Ta diffusion along the symmetrical [1-10] tilt boundary (Σ = 3, (112) boundary plane) in body-centred cubic Mo by DFT-PBEsol (remark: the same calculation in r2SCAN missed its lab check) → segregation energy from the Mo lattice interior, most stable bulk site as reference (negative = stable segregation) 0.04 eV